DFT results

- monoclinic ordered Hf0.5Ti0.5Ag [P21/m, #11], 4 + 4 superlattice: r2SCAN-L density of states within about 0.4 eV of the Fermi level 0.590 states/eV per atom
- tetragonal Hf2Zn [I4/mmm, #139]: vdW-DF3-opt1 volume 19.0 Å³/atom
- PbZnSe2, 2D sheet: rev-vdW-DF2 (remark: doubtful) electron affinity 2.90 eV
- YbPd2Pt [P4/mmm]: TASK reflectance at 589 nm 54.89 %, refractive index at 589 nm 3.121, extinction coefficient at 589 nm 3.270, refractive index at 193 nm 1.722, extinction coefficient at 193 nm 1.836
- rock salt MgSe [Fm-3m, #225]: AM05 energy of formation -1.28 eV/atom; vs experiment: formation enthalpy -272 kJ/mol (NaCl type (B1), 298 K)
- cubic UCo4Sn [F-43m, #216]: PET-OMat-S (machine-learned potential) volume 14.1 Å³/atom
- orthorhombic ordered HfTe0.5Se0.5 [Pmc21, #26]: vdW-DF-cx (remark: doubtful: it includes the strain energy of another functional's geometry) energy of formation -0.85 eV/atom
- ordered Sn0.5Ge0.5Te, 2D sheet, two layers, turned 180°, Sn over Ge: r2SCAN+rVV10 (remark: doubtful) work function 4.86 eV
- rhombohedral CoPdNi2 [R-3m, #166]: BEEF-vdW net moment 0.81 μB/atom
- cubic ordered Fe3Si0.5Ge0.5 [Pm-3, #200], 1 + 1 superlattice: DFT (PBEsol) density of states within about 0.4 eV of the Fermi level 0.795 states/eV per atom, spin polarisation near the Fermi level -3.52 %, largest spin moment on one atom 2.161 μB, magnetocrystalline anisotropy (positive for an easy axis) 0.000 meV/atom, magnetocrystalline anisotropy per volume (positive for an easy axis) 0.000 MJ/m³, orbital moment of the most magnetic element 0.047 μB
- trigonal SrPbH2O2ClBr [P3m1, #156], 1 + 1 superlattice: HSE06 hybrid DFT onset of strong absorption (10 per μm) 5.192 eV, reflectance at 589 nm 9.544 %, refractive index at 589 nm 1.894, extinction coefficient at 589 nm 0.000, refractive index at 193 nm 1.935, extinction coefficient at 193 nm 1.071
- orthorhombic CoNiPt2 [Pmmm, #47], 3 + 3 superlattice: r2SCAN meta-GGA (remark: doubtful: it includes the strain energy of another functional's geometry) energy of formation -0.14 eV/atom